First-principles data

- Mg3Ni2Ge in Fd-3m: r2SCAN formation energy from the elements -0.30 eV per atom